DFT results

calcium aluminum telluride (CaAl<sub>2</sub>Te<sub>4</sub>) in Cccm, orthorhombic / PBEsol / bulk modulus K 30 GPa